Calculated properties

Within r²SCAN, TiRhAl [#189] is found to have a real permittivity ε′ at 633 nm of 7.4 and an imaginary relative permittivity (2nk) at 633 nm of 26.
Within r²SCAN, La2RuRhB2N2 [#115] is found to have a real permittivity ε′ at 633 nm of 3.7 and an imaginary relative permittivity (2nk) at 633 nm of 13.
Within r²SCAN, YMgZn3 [#63] is found to have a real permittivity ε′ at 633 nm of -11 and an imaginary relative permittivity (2nk) at 633 nm of 17.
Within r²SCAN, Sr2BiO4 [#55] is found to have a real permittivity ε′ at 633 nm of 4.8 and an imaginary relative permittivity (2nk) at 633 nm of 0.04.
Within r²SCAN, Sc5VRu6 [#65] is found to have a real permittivity ε′ at 633 nm of 4.8 and an imaginary relative permittivity (2nk) at 633 nm of 23.
ordered Zr0.5Ti1.5Fe [#123] was studied in r²SCAN, where its real permittivity ε′ at 633 nm equals -0.94 and its imaginary relative permittivity (2nk) at 633 nm equals 26.
Within r²SCAN, Ca2CuAu [#11] is found to have a real permittivity ε′ at 633 nm of -5.1 and an imaginary relative permittivity (2nk) at 633 nm of 11.
Cu4As [#87] was studied in r²SCAN, where its real permittivity ε′ at 633 nm equals -9.4 and its imaginary relative permittivity (2nk) at 633 nm equals 21.
Y2Pd3PtGe4 [P-4m2] was studied in r²SCAN, where its real permittivity ε′ at 633 nm equals -8.3 and its imaginary relative permittivity (2nk) at 633 nm equals 13.
Within r²SCAN, ZrNb3C4 [Cmmm] is found to have a real permittivity ε′ at 633 nm of -0.25 and an imaginary relative permittivity (2nk) at 633 nm of 9.6.
Within r²SCAN, FeGaAl [#107] is found to have a real permittivity ε′ at 633 nm of 15 and an imaginary relative permittivity (2nk) at 633 nm of 22.
Sc2RhAl [#225] was studied in r²SCAN, where its real permittivity ε′ at 633 nm equals 1.5 and its imaginary relative permittivity (2nk) at 633 nm equals 6.6.
Mg3In6Ga2 [I4/mmm] was studied in r²SCAN, where its real permittivity ε′ at 633 nm equals -19 and its imaginary relative permittivity (2nk) at 633 nm equals 42.
Within r²SCAN, TaPd3Au [#12] is found to have a real permittivity ε′ at 633 nm of 7.9 and an imaginary relative permittivity (2nk) at 633 nm of 30.
Within r²SCAN, Ca4ScTa3N8 [#166] is found to have a real permittivity ε′ at 633 nm of 3.5 and an imaginary relative permittivity (2nk) at 633 nm of 0.65.
Y4Rh3Ag [#123] was studied in r²SCAN, where its real permittivity ε′ at 633 nm equals -5.9 and its imaginary relative permittivity (2nk) at 633 nm equals 8.7.
Ag4Se2F [#63] was studied in r²SCAN, where its real permittivity ε′ at 633 nm equals 3.3 and its imaginary relative permittivity (2nk) at 633 nm equals 3.1.
Hf2SbAs [P63/mmc] was studied in r²SCAN, where its real permittivity ε′ at 633 nm equals 4.6 and its imaginary relative permittivity (2nk) at 633 nm equals 16.
Within r²SCAN, FrEuF3 [#221] is found to have a real permittivity ε′ at 633 nm of 3.4 and an imaginary relative permittivity (2nk) at 633 nm of 0.64.
Within r²SCAN, Y2ScCBi [P4/mmm] is found to have a real permittivity ε′ at 633 nm of 0.15 and an imaginary relative permittivity (2nk) at 633 nm of 8.5.
Within r²SCAN, Sc3Mg3Pt2 [P-62m] is found to have a real permittivity ε′ at 633 nm of -10 and an imaginary relative permittivity (2nk) at 633 nm of 16.
Within r²SCAN, Ba2Ag5Ga5 [Amm2] is found to have a real permittivity ε′ at 633 nm of -7.2 and an imaginary relative permittivity (2nk) at 633 nm of 23.
CaLa2Se3 [#71] was studied in r²SCAN+rVV10, where its real permittivity ε′ at 633 nm equals 1.4 and its imaginary relative permittivity (2nk) at 633 nm equals 2.8.
Within r²SCAN, LaWC2 [#62] is found to have a real permittivity ε′ at 633 nm of 4.4 and an imaginary relative permittivity (2nk) at 633 nm of 15.